First-principles data

| Formula | Case | Functional | Remark | Result |
|---|---|---|---|---|
| α-cristobalite SiO2(101) with 4.9 single silanols per nm² | reaction O-Mn(C5H5)* + H2O → O-Mn(OH)* + CpH (co-reactant's ligand exchange; following O-H* + MnCp2 → O-Mn(C5H5)* + CpH; the grafted Mn is bonded to one O and one OH of the surface), 1.63 nm² cell | r2SCAN+rVV10 | not checked against measurements; the reference surface isn't in its lowest form; the reference surface relaxed to a lower form | reactant adsorption energy (negative if bound) -0.78 eV; reaction energy ΔE, separated reactants → separated products 0.14 eV; pre-desorption reaction energy, from separated reactants to adsorbed products -0.66 eV; desorption energy of the gaseous product 0.80 eV |
| β-Si3N4(0001) with 6.0 NH2 and 6.0 NH per nm² | reaction N-H* + HfBr4 → N-HfBr3* + HBr (first ligand exchange), 1.50 nm² cell | RPBE//r2SCAN+rVV10 | not checked against measurements | reactant adsorption energy (negative if bound) 0.16 eV |
| I-terminated Ge(100)-(2×1), one I per dimer atom | etch step Cl2(g) → Cl (on a further I) + Cl (on the site's own Ge), with none of the surface's bonds parted, and I-I formed (the first reaction of Cl2 near the Ge-Ge dimer bond of (*Ge)2(*GeI)GeI), surface area of 1.28 nm² per cell | r2SCAN+rVV10 | not checked against measurements | reactant adsorption energy before reaction (negative means binding) -0.27 eV; energy of the product relative to the separated reactants 0.23 eV |
| Si(111), with one OH on each top Si atom | etch step (*Si)3Si(OH) + HCl(g) → (*Si)3SiCl + H2O(g) (HCl replacing OH), 1.15 nm² cell | HSE06-D3(BJ)//r2SCAN+rVV10 with a ωB97M-V cluster correction | not checked against measurements; a proton is already shared or passed in the adsorbed state | E_ads of the reactant (negative if bound) -0.43 eV |